Computed values

DFT-PBEsol predicts that YScAlN3 (P3m1, no. 156) (+2% uniaxial strain parallel to [0001]) (remark: without LO-TO splitting) has a highest Γ-point phonon frequency of 651 cm-1.